Calculated properties

triclinic Cu$_{2}$ZnSnSe$_{3}$S [P1, triclinic] was studied in r2SCAN meta-GGA, where its average on-site force constant of Cu equals 61 N/m, its average on-site force constant of Zn equals 95 N/m, its average on-site force constant of Sn equals 179 N/m, its average on-site force constant of Se equals 131 N/m and its average on-site force constant of S equals 141 N/m.
Within r2SCAN meta-GGA, SrBi2Al2O7 [R32] is found to have a frequency of the strongest Raman-active phonon of 639 1/cm, a percentage share of the strongest Raman line in the spectrum's area of 34, a Raman efficiency of the strongest peak of 200 ×10⁻⁹ per cm per sr, a Raman scattering efficiency integrated over the whole spectrum of 600 ×10⁻⁹ per cm per sr and an average electronic permittivity ε$_{el}$ of 3.43.
triclinic K$_{2}$Au$_{2}$SnS$_{4}$ [P$\bar{1}$, triclinic] was studied in r2SCAN+rVV10 and r2SCAN, where its effective longitudinal optical phonon frequency equals 17 meV.
Within r2SCAN+rVV10, tetragonal Cd$_{2}$TeS [I$\bar{4}$2d, tetragonal] (at 300 K) is found to have a lattice thermal conductivity κ$_{L}$ of 3.8 W/(m·K), an isotopically pure lattice thermal conductivity of 3.8 W/(m·K), a lattice thermal conductivity including grain-boundary scattering (100 nm grains) of 1.8 W/(m·K), a lattice thermal diffusivity α$_{L}$ of 2.8 mm²/s, a C$_{V}$ per unit volume of 1.34 MJ/(m³ K) and an anharmonic phonon linewidth as a percentage of phonon frequency (weighted by heat capacity) of 1.9.
Within r2SCAN meta-GGA, monoclinic Sr$_{3}$La(CN$_{2}$)$_{2}$F$_{5}$ [Cm, monoclinic] (remark: signs depend on the cell's orientation) is found to have a clamped-ion electro-optic coefficient r$_{31}$ of 0.33 pm/V, a clamped-ion electro-optic coefficient r$_{42}$ of -0.64 pm/V, a clamped-ion electro-optic coefficient r$_{62}$ of -0.76 pm/V, a clamped-ion electro-optic coefficient r$_{51}$ of -0.20 pm/V, a clamped-ion electro-optic coefficient r$_{23}$ of -0.55 pm/V and a clamped-ion electro-optic coefficient r$_{21}$ of -0.62 pm/V.
Within r2SCAN+U, rhombohedral TiVF$_{6}$ [R$\bar{3}$, rhombohedral] is found to have an average on-site force constant of Ti of 463 N/m, an average on-site force constant of V of 264 N/m and an average on-site force constant of F of 127 N/m.
Within HSE06 + SOC, electrons in Ta2Rh2InSb [I-42d] is found to have a maximum PF/τ at 300 K of 7.5 ×10¹⁰ W/(m K² s), a maximum PF/τ at 600 K of 19 ×10¹⁰ W/(m K² s) and a maximum PF/τ at 900 K of 33 ×10¹⁰ W/(m K² s).
Within r2SCAN meta-GGA, tetragonal LuBi$_{2}$O$_{4}$Br [P4/mmm, tetragonal] (at 300 K) is found to have a median free path of the heat carriers of 29 nm, a κ-weighted median phonon speed of 2.0 km/s and a median relaxation time of heat-carrying phonons of 14 ps.
Within HSE06 + SOC, electrons in BaMgO2 [P3121] is found to have a thermopower S with 1e+18 carriers/cm³ at 900 K of -532 μV/K, a thermopower S with 1e+19 carriers/cm³ at 900 K of -336 μV/K and a thermopower S with 1e+20 carriers/cm³ at 900 K of -155 μV/K.
Within r2SCAN meta-GGA, orthorhombic Mg$_{2}$HgS$_{3}$ [Fdd2, orthorhombic] is found to have a frequency of the strongest IR mode of 351 1/cm, an I$_{IR}$ of the strongest band of 339 km/mol, a total IR intensity of 2227 km/mol and an ω$_{LO}$,max of 402 1/cm.
Within r2SCAN meta-GGA, CaLa2S4 [I-42d] is found to have a frequency of the strongest Raman-active phonon of 170 1/cm, a percentage share of the strongest Raman line in the spectrum's area of 37, a Raman efficiency of the strongest peak of 540 ×10⁻⁹ per cm per sr, a Raman scattering efficiency integrated over the whole spectrum of 1400 ×10⁻⁹ per cm per sr and an average electronic permittivity ε$_{el}$ of 6.63.
rhombohedral NaEuS$_{2}$ [R$\bar{3}$m, rhombohedral] was studied in r2SCAN meta-GGA, where its heat of formation equals -1.80 eV per atom.
Within r2SCAN+rVV10, rhombohedral TlLuSe$_{2}$ [R$\bar{3}$m, rhombohedral] is found to have a heat of formation of -1.54 eV per atom.
tetragonal HfTi$_{2}$Pd$_{4}$Sb$_{4}$ [I$\bar{4}$2m, tetragonal] (at 300 K) was studied in r2SCAN meta-GGA, where its κ$_{L}$,a equals 8.2 W/(m·K), its κ$_{L}$ along b equals 8.2 W/(m·K) and its κ$_{ph}$ ∥ c equals 8.6 W/(m·K).
Within r2SCAN meta-GGA, orthorhombic YMgAlS$_{4}$ [Imma, orthorhombic] is found to have a lattice vibrational free energy at 50 K of 43 meV atom⁻¹, a lattice vibrational free energy at 100 K of 41 meV atom⁻¹, a lattice vibrational free energy at 200 K of 27 meV atom⁻¹, a lattice vibrational free energy at 298 K of 5 meV atom⁻¹, a lattice vibrational free energy at 600 K of -106 meV atom⁻¹ and a lattice vibrational free energy at 1000 K of -312 meV atom⁻¹.
rhombohedral YAu$_{3}$F$_{12}$ [R$\bar{3}$c, rhombohedral] was studied in r2SCAN meta-GGA, where its highest lattice vibrational frequency equals 673 1/cm and its highest zone-centre LO frequency equals 661 1/cm.
Within r2SCAN meta-GGA, CuSi2P3 [Cc] is found to have a root-mean-square displacement of copper atoms along a at 298 K of 0.087 angstrom, a r.m.s. amplitude of vibration of copper parallel to the b axis at 298 K of 0.089 angstrom, a 298 K rms displacement ⟨u_c²⟩^(1/2) of copper atoms of 0.089 angstrom, a root-mean-square displacement of silicon atoms along a at 298 K of 0.075 angstrom, a r.m.s. amplitude of vibration of silicon parallel to the b axis at 298 K of 0.075 angstrom and a 298 K rms displacement ⟨u_c²⟩^(1/2) of silicon atoms of 0.076 angstrom.
Within HSE06 + SOC, p-type transport in orthorhombic Cd$_{4}$OS$_{3}$ [Pmn2$_{1}$, orthorhombic] is found to have a thermopower S with 1e+18 carriers/cm³ at 600 K of 680 μV/K, a thermopower S with 1e+19 carriers/cm³ at 600 K of 483 μV/K, a thermopower S with 1e+20 carriers/cm³ at 600 K of 294 μV/K and a thermopower S with 1e+21 carriers/cm³ at 600 K of 135 μV/K.
Within r2SCAN+U and HSE06, CsFe3(SeO3)2F6 [P-3m1] is found to have a static k value of 8.9.
Within r2SCAN meta-GGA, rhombohedral Y$_{2}$ZnTiO$_{6}$ [R3, rhombohedral] (at 300 K) is found to have a phonon frequency below which 50% of the heat is carried for a grain size of 100 nm of 77 1/cm and a phonon frequency below which 90% of the heat is carried for a grain size of 100 nm of 181 1/cm.
Within r2SCAN+rVV10, rhombohedral CdIn$_{4}$P$_{4}$Se [R3m, rhombohedral] is found to have an average phonon frequency of the Cd atoms of 100 1/cm, an average phonon frequency of the In atoms of 122 1/cm, an average phonon frequency of the P atoms of 289 1/cm and an average phonon frequency of the Se atoms of 149 1/cm.
Within r2SCAN+rVV10, rhombohedral Tl$_{2}$O [R$\bar{3}$m, rhombohedral] (remark: without LO-TO splitting) is found to have a maximum zone-center phonon frequency (no LO-TO splitting) of 410 1/cm.
rhombohedral SrNi(SO$_{4}$)$_{2}$ [R$\bar{3}$, rhombohedral] was studied in r2SCAN+U and HSE06, where its frequency of the strongest IR mode equals 1104 1/cm, its I$_{IR}$ of the strongest band equals 3638 km/mol, its total IR intensity equals 6990 km/mol and its ω$_{LO}$,max equals 1211 1/cm.
monoclinic HfZrTiPd$_{4}$As$_{4}$ [Pm, monoclinic] was studied in r2SCAN meta-GGA, where its average phonon frequency of the Hf atoms equals 108 1/cm, its average phonon frequency of the Zr atoms equals 165 1/cm, its average phonon frequency of the Ti atoms equals 205 1/cm, its average phonon frequency of the Pd atoms equals 128 1/cm and its average phonon frequency of the As atoms equals 181 1/cm.